We ran DFT (r2SCAN) on an H on metal at an O vacancy holding two H (charge +2) in amorphous Ga₂O₃ (remark: such values missed their lab check, which had only other elements; a learned potential made the glass) and found that its size of the quadrupole coupling C_Q of ²H (mean over 4 sites) is 0.072 MHz, its size of the quadrupole coupling C_Q of ²H (lowest of 4 sites) is 0.058 MHz, its size of the quadrupole coupling C_Q of ²H (highest of 4 sites) is 0.086 MHz and its scatter (1σ) of the size of the quadrupole coupling C_Q of ²H (over 4 sites) is 0.015 MHz. When an H on metal at an O vacancy holding two H (charge 0) in amorphous phase of In-Ga-Zn-O with 5:1:6 cation stoichiometry is calculated with HSE06 on r2SCAN geometries (remark: such values missed their lab check, which had only other elements; a learned potential made the glass; some sites include a lasting rearrangement of the glass), the size of the quadrupole coupling C_Q of ²H (mean over 8 sites) is 0.058 MHz, the size of the quadrupole coupling C_Q of ²H (lowest of 8 sites) is 0.041 MHz, the size of the quadrupole coupling C_Q of ²H (highest of 8 sites) is 0.086 MHz and the scatter (1σ) of the size of the quadrupole coupling C_Q of ²H (over 8 sites) is 0.017 MHz. We ran LAK on r2SCAN geometries on an H on metal at an O vacancy holding one H (charge +1) in amorphous phase of In-Ga-Zn-O with 1:4:1 cation stoichiometry (remark: such values missed their lab check, which had only other elements; a learned potential made the glass; some sites include a lasting rearrangement of the glass) and found that its size of the quadrupole coupling C_Q of ²H (mean over 6 sites) is 0.076 MHz, its size of the quadrupole coupling C_Q of ²H (lowest of 6 sites) is 0.053 MHz, its size of the quadrupole coupling C_Q of ²H (highest of 6 sites) is 0.087 MHz and its scatter (1σ) of the size of the quadrupole coupling C_Q of ²H (over 6 sites) is 0.012 MHz. When an H on metal at an O vacancy holding one H (charge -1; with two electrons trapped on metals) in amorphous phase of In-Ga-Zn-O with 2:1:3 cation stoichiometry is calculated with LAK on r2SCAN geometries (remark: such values missed their lab check, which had only other elements; a learned potential made the glass; some sites may ionize in a larger cell; some sites include a lasting rearrangement of the glass; most sites are probably less stable than at charge +1), the size of the quadrupole coupling C_Q of ²H (mean over 6 sites) is 0.066 MHz, the size of the quadrupole coupling C_Q of ²H (lowest of 6 sites) is 0.054 MHz, the size of the quadrupole coupling C_Q of ²H (highest of 6 sites) is 0.078 MHz and the scatter (1σ) of the size of the quadrupole coupling C_Q of ²H (over 6 sites) is 0.008 MHz. We ran HSE06 on r2SCAN geometries on a hydroxyl's H at interstitial H (charge -1; with two electrons trapped on metals) in a-In-Ga-O (cation ratio In:Ga = 3:1) (remark: such values missed their lab check, which had only other elements; a learned potential made the glass; most sites may ionize in a larger cell; some sites aren't minima in HSE06; some sites include a lasting rearrangement of the glass; most sites are probably less stable than at charge +1) and found that its size of the quadrupole coupling C_Q of ²H (mean over 15 sites) is 0.243 MHz, its size of the quadrupole coupling C_Q of ²H (lowest of 15 sites) is 0.096 MHz, its size of the quadrupole coupling C_Q of ²H (highest of 15 sites) is 0.302 MHz, its scatter (1σ) of the size of the quadrupole coupling C_Q of ²H (over 15 sites) is 0.057 MHz, its size of the quadrupole coupling C_Q of ²H (mean over the 6 sites where its O is bonded to 2 In) is 0.266 MHz and its size of the quadrupole coupling C_Q of ²H (mean over the 5 sites where its O is bonded to 3 In) is 0.197 MHz. When an H on metal at an O vacancy holding two H (charge +2) in amorphous phase of In-Ga-Zn-O with 3:1:2 cation stoichiometry is calculated with HSE06 on r2SCAN geometries (remark: such values missed their lab check, which had only other elements; a learned potential made the glass; some sites include a lasting rearrangement of the glass), the size of the quadrupole coupling C_Q of ²H (mean over 5 sites) is 0.056 MHz, the size of the quadrupole coupling C_Q of ²H (lowest of 5 sites) is 0.045 MHz, the size of the quadrupole coupling C_Q of ²H (highest of 5 sites) is 0.070 MHz and the scatter (1σ) of the size of the quadrupole coupling C_Q of ²H (over 5 sites) is 0.011 MHz. When an H on metal at an O vacancy holding two H (charge +2) in amorphous InGaZnO₄ quenched at 3 K/ps is calculated with HSE06 on r2SCAN geometries (remark: such values missed their lab check, which had only other elements; a learned potential made the glass; some sites include a lasting rearrangement of the glass), the size of the quadrupole coupling C_Q of ²H (mean over 7 sites) is 0.065 MHz, the size of the quadrupole coupling C_Q of ²H (lowest of 7 sites) is 0.052 MHz, the size of the quadrupole coupling C_Q of ²H (highest of 7 sites) is 0.082 MHz and the scatter (1σ) of the size of the quadrupole coupling C_Q of ²H (over 7 sites) is 0.012 MHz. When a hydroxyl's H at interstitial H (charge +1) in amorphous In-Ga-Zn oxide (In:Ga:Zn = 10:1:1) is calculated with LAK on r2SCAN geometries (remark: such values missed their lab check, which had only other elements; a learned potential made the glass; some sites aren't minima in HSE06; some sites include a lasting rearrangement of the glass), the size of the quadrupole coupling C_Q of ²H (mean over the 7 sites where its O is bonded to 3 In) is 0.226 MHz. When an H on metal at interstitial H (charge -1) in amorphous In-Ga-Zn oxide (In:Ga:Zn = 2:1:1) is calculated with LAK on r2SCAN geometries (remark: such values missed their lab check, which had only other elements; a learned potential made the glass; some sites include a lasting rearrangement of the glass; most sites probably have a lower form), the size of the quadrupole coupling C_Q of ²H (mean over the 5 sites where it's bonded to 1 In and 1 Ga) is 0.054 MHz and the size of the quadrupole coupling C_Q of ²H (mean over the 5 sites where it's bonded to 1 In and 1 Zn) is 0.060 MHz. We ran DFT (r2SCAN) on an H on metal at an O vacancy holding one H (charge +1) in a-In-Ga-O (cation ratio In:Ga = 1:5) (remark: such values missed their lab check, which had only other elements; a learned potential made the glass; some sites include a lasting rearrangement of the glass) and found that its size of the quadrupole coupling C_Q of ²H (mean over 6 sites) is 0.072 MHz, its size of the quadrupole coupling C_Q of ²H (lowest of 6 sites) is 0.061 MHz, its size of the quadrupole coupling C_Q of ²H (highest of 6 sites) is 0.082 MHz and its scatter (1σ) of the size of the quadrupole coupling C_Q of ²H (over 6 sites) is 0.009 MHz. When an H on metal at an O vacancy holding one H (charge +1) in amorphous phase of In-Ga-Zn-O with 1:1:2 cation stoichiometry is calculated with DFT (r2SCAN) (remark: such values missed their lab check, which had only other elements; a learned potential made the glass; some sites include a lasting rearrangement of the glass), the size of the quadrupole coupling C_Q of ²H (mean over 17 sites) is 0.054 MHz, the size of the quadrupole coupling C_Q of ²H (lowest of 17 sites) is 0.034 MHz, the size of the quadrupole coupling C_Q of ²H (highest of 17 sites) is 0.083 MHz and the scatter (1σ) of the size of the quadrupole coupling C_Q of ²H (over 17 sites) is 0.015 MHz. When an H on metal at an O vacancy holding two H (charge 0) in amorphous phase of In-Ga-Zn-O with 1:3:6 cation stoichiometry is calculated with HSE06 on r2SCAN geometries (remark: such values missed their lab check, which had only other elements; a learned potential made the glass; some sites include a lasting rearrangement of the glass), the size of the quadrupole coupling C_Q of ²H (mean over 8 sites) is 0.069 MHz, the size of the quadrupole coupling C_Q of ²H (lowest of 8 sites) is 0.046 MHz, the size of the quadrupole coupling C_Q of ²H (highest of 8 sites) is 0.084 MHz and the scatter (1σ) of the size of the quadrupole coupling C_Q of ²H (over 8 sites) is 0.011 MHz. We ran LAK on r2SCAN geometries on a hydroxyl's H at interstitial H (charge -1; with two electrons trapped on metals) in amorphous phase of In-Ga-Zn-O with 1:3:2 cation stoichiometry (remark: such values missed their lab check, which had only other elements; a learned potential made the glass; some sites may ionize in a larger cell; some sites include a lasting rearrangement of the glass; most sites are probably less stable than at charge +1) and found that its size of the quadrupole coupling C_Q of ²H (mean over 21 sites) is 0.236 MHz, its size of the quadrupole coupling C_Q of ²H (lowest of 21 sites) is 0.099 MHz, its size of the quadrupole coupling C_Q of ²H (highest of 21 sites) is 0.302 MHz, its scatter (1σ) of the size of the quadrupole coupling C_Q of ²H (over 21 sites) is 0.053 MHz, its size of the quadrupole coupling C_Q of ²H (mean over the 7 sites where its O is bonded to 1 Ga and 1 Zn) is 0.266 MHz and its size of the quadrupole coupling C_Q of ²H (mean over the 3 sites where its O is bonded to 1 In, 1 Ga and 1 Zn) is 0.191 MHz. We ran HSE06 on r2SCAN geometries on an H on metal at interstitial H (charge -1) in amorphous In-Ga-Zn oxide (In:Ga:Zn = 4:1:1) (remark: such values missed their lab check, which had only other elements; a learned potential made the glass; some sites aren't minima in HSE06; some sites include a lasting rearrangement of the glass; most sites probably have a lower form) and found that its size of the quadrupole coupling C_Q of ²H (mean over 16 sites) is 0.055 MHz, its size of the quadrupole coupling C_Q of ²H (lowest of 16 sites) is 0.028 MHz, its size of the quadrupole coupling C_Q of ²H (highest of 16 sites) is 0.080 MHz, its scatter (1σ) of the size of the quadrupole coupling C_Q of ²H (over 16 sites) is 0.016 MHz, its size of the quadrupole coupling C_Q of ²H (mean over the 5 sites where it's bonded to 2 In) is 0.058 MHz and its size of the quadrupole coupling C_Q of ²H (mean over the 3 sites where it's bonded to 2 In and 1 Zn) is 0.040 MHz. When a hydroxyl's H at interstitial H (charge +1) in amorphous phase of In-Ga-Zn-O with 4:2:3 cation stoichiometry is calculated with HSE06 on r2SCAN geometries (remark: such values missed their lab check, which had only other elements; a learned potential made the glass; some sites aren't minima in HSE06; some sites include a lasting rearrangement of the glass), the size of the quadrupole coupling C_Q of ²H (mean over the 6 sites where its O is bonded to 1 In and 2 Zn) is 0.251 MHz. We ran DFT (r2SCAN) on an H on metal at an O vacancy holding two H (charge +2) in amorphous phase of In-Ga-Zn-O with 2:1:2 cation stoichiometry (remark: such values missed their lab check, which had only other elements; a learned potential made the glass; some sites aren't minima in HSE06) and found that its size of the quadrupole coupling C_Q of ²H (mean over 4 sites) is 0.051 MHz, its size of the quadrupole coupling C_Q of ²H (lowest of 4 sites) is 0.029 MHz, its size of the quadrupole coupling C_Q of ²H (highest of 4 sites) is 0.073 MHz and its scatter (1σ) of the size of the quadrupole coupling C_Q of ²H (over 4 sites) is 0.020 MHz. When an H on metal at interstitial H (charge -1) in amorphous Ga-Zn oxide (Ga:Zn = 1:5) is calculated with HSE06 on r2SCAN geometries (remark: such values missed their lab check, which had only other elements; a learned potential made the glass; some sites include a lasting rearrangement of the glass; most sites probably have a lower form), the size of the quadrupole coupling C_Q of ²H (mean over 8 sites) is 0.065 MHz, the size of the quadrupole coupling C_Q of ²H (lowest of 8 sites) is 0.039 MHz, the size of the quadrupole coupling C_Q of ²H (highest of 8 sites) is 0.078 MHz, the scatter (1σ) of the size of the quadrupole coupling C_Q of ²H (over 8 sites) is 0.013 MHz, the size of the quadrupole coupling C_Q of ²H (mean over the 3 sites where it's bonded to 2 Zn) is 0.066 MHz and the size of the quadrupole coupling C_Q of ²H (mean over the 3 sites where it's bonded to 3 Zn) is 0.058 MHz. When an H on metal at an O vacancy holding one H (charge +1) in a-In-Ga-O (cation ratio In:Ga = 1:2) is calculated with DFT (r2SCAN) (remark: such values missed their lab check, which had only other elements; a learned potential made the glass; some sites include a lasting rearrangement of the glass), the size of the quadrupole coupling C_Q of ²H (mean over 6 sites) is 0.055 MHz, the size of the quadrupole coupling C_Q of ²H (lowest of 6 sites) is 0.040 MHz, the size of the quadrupole coupling C_Q of ²H (highest of 6 sites) is 0.069 MHz and the scatter (1σ) of the size of the quadrupole coupling C_Q of ²H (over 6 sites) is 0.011 MHz. We ran DFT (r2SCAN) on a hydroxyl's H at interstitial H (charge -1; with two electrons trapped on metals) in amorphous phase of In-Ga-Zn-O with 2:2:1 cation stoichiometry (remark: such values missed their lab check, which had only other elements; a learned potential made the glass; some sites may ionize in a larger cell; some sites aren't minima in HSE06; some sites include a lasting rearrangement of the glass; most sites are probably less stable than at charge +1) and found that its size of the quadrupole coupling C_Q of ²H (mean over 32 sites) is 0.236 MHz, its size of the quadrupole coupling C_Q of ²H (lowest of 32 sites) is 0.116 MHz, its size of the quadrupole coupling C_Q of ²H (highest of 32 sites) is 0.310 MHz, its scatter (1σ) of the size of the quadrupole coupling C_Q of ²H (over 32 sites) is 0.043 MHz, its size of the quadrupole coupling C_Q of ²H (mean over the 4 sites where its O is bonded to 2 In) is 0.245 MHz and its size of the quadrupole coupling C_Q of ²H (mean over the 4 sites where its O is bonded to 2 In and 1 Ga) is 0.249 MHz. When an H on metal at an O vacancy holding one H (charge +1) in a-Ga-Zn-O (cation ratio Ga:Zn = 2:1) is calculated with HSE06 on r2SCAN geometries (remark: such values missed their lab check, which had only other elements; a learned potential made the glass; some sites include a lasting rearrangement of the glass), the size of the quadrupole coupling C_Q of ²H (mean over 6 sites) is 0.075 MHz, the size of the quadrupole coupling C_Q of ²H (lowest of 6 sites) is 0.057 MHz, the size of the quadrupole coupling C_Q of ²H (highest of 6 sites) is 0.098 MHz and the scatter (1σ) of the size of the quadrupole coupling C_Q of ²H (over 6 sites) is 0.014 MHz.